PBEsol predicts that Zn3CdTe4 (Pm-3m) (remark: doubtful: the cell and its end members may not have kept one structure) has a mixing energy relative to CdTe and ZnTe in the Fm-3m structure of 25.18 meV atom⁻¹.